We ran a collision-limit estimate on ωB97M-V//PBE0-D3(BJ) on the gas-phase reaction In(tfac) → In + tfac (tfac: trifluoroacetylacetonato) (remark: not checked against measurements; spin-orbit coupling is treated only roughly) and found that its log10 of an upper bound on the high-pressure rate constant in s⁻¹ (200 °C) is -25.8, its log10 of an upper bound on the high-pressure rate constant in s⁻¹ (300 °C) is -18.3 and its log10 of an upper bound on the high-pressure rate constant in s⁻¹ (400 °C) is -13.1. When the etch step (*Ge)2(*GeH)SiH + HCl(g) → (*Ge)2SiHCl + *GeH2 (HCl breaking the Si-Ge dimer bond) on Si0.5Ge0.5(100)-(2×1) surface, each dimer atom capped by one H (at a site where one Si atom starts bonded to H at 1.49, Ge at 2.38, Ge at 2.39, Ge at 2.44 Å, 1.22 nm² cell) is calculated with RPBE//r2SCAN+rVV10 (remark: r2SCAN+rVV10 missed its lab check on barriers; one random arrangement of the alloy), the activation barrier (from the adsorbed state) is 1.48 eV, the transition-state energy (relative to the separated reactants) is 1.56 eV, the reverse barrier is 1.90 eV and the overall barrier (largest rise from any state to a later one) is 1.56 eV. When (CH3)2NNH2* → CH3N(CH2)NH2* + H* on Ru(0001) is calculated with optB88-vdW//rev-vdW-DF2 (remark: the same calculation in rev-vdW-DF2 missed its lab check), the activation barrier from the adsorbed reactant is 0.66 eV and the energy of the transition state relative to the gas-phase reactant is -1.15 eV. We ran LAK on r2SCAN geometries on a Ga atom (bonded to 4 O at 1.79 to 1.87 Å) in amorphous In-Ga-Zn oxide (In:Ga:Zn = 3:1:1) (defect-free, quenched sample 4) (remark: such values missed their lab check; a learned potential made the glass) and found that its quadrupole coupling C_Q of ⁷¹Ga is -17.9 MHz. When monoclinic NbP2 (niobium diphosphide) (C2/m) is calculated with rev-vdW-DF2 (remark: not checked against measurements), the harmonic enthalpy of formation at 298 K (from solid Nb and black phosphorus) is -0.743 eV/atom. When gaseous Al(nBu)Cl2 (name: butyldichloroaluminium) is calculated with ωB97M-V without VV10//ωB97X-D3(BJ) (remark: not checked against measurements), the mean static electronic polarizability is 14.9 Å³. We ran HSE06 hybrid DFT on Be on W's site in 2H-WS2 (P63/mmc) (with the pure elements as reservoirs) (remark: a hybrid suits this metal reservoir poorly; not checked against measurements) and found that its formation energy with Fermi level at valence band top (charge 0) is 4.84 eV. We ran r2SCAN-D4//ωB97X-D3(BJ) on the gas-phase dissociative electron attachment e⁻ + Sc(OH)2 → Sc(OH)⁻ + OH (remark: not checked against measurements) and found that its thermochemical threshold energy at 0 K is 4.68 eV. We ran a collision-limit estimate on ωB97M-V//PBE0-D3(BJ) on the gas-phase reaction Hf(NMe2)4(py) → Hf(NMe2)4 + pyridine (py: pyridine) (remark: not checked against measurements) and found that its log10 of an upper bound on the high-pressure rate constant in s⁻¹ (200 °C) is 12.9. We ran PBE0-D3(BJ)//ωB97X-D3(BJ) on the gas-phase dissociative electron attachment e⁻ + Mo(vinyl)F5 → Mo(vinyl)F4 + F⁻ (remark: not checked against measurements) and found that its thermochemical threshold energy at 0 K is -0.20 eV. When gaseous ZnEt2(py) (name: diethyl(pyridine)zinc) is calculated with ωB97M-V//ωB97X-D3(BJ), the C 2p share of the orbital emptied by vertical ionization is 79 %, the H 1s share of the orbital emptied by vertical ionization is 10 %, the C 2s share of the orbital emptied by vertical ionization is 6 %, the share of the orbital emptied by vertical ionization that lies outside the free atoms' occupied shells is 4 % and the root-mean-square radius of the orbital emptied by vertical ionization is 2.3 Å. We ran r2SCAN+rVV10 on the reaction Si-O + H2 → Si-H + H-O of one molecule with one Si-O bond in amorphous silicon oxycarbide with 9% C and no H (modelled as Si42C10O64) (at one 1.61 Å bond picked as typical, with the attacked Si bonded to 4 O, and the leaving O to 2 Si at an angle of 129° to the bond) (remark: not checked against measurements; the glass is a bond-switching model) and found that its energy of the molecule beside the bond before it reacts (relative to the free gas and the empty glass) is 0.30 eV.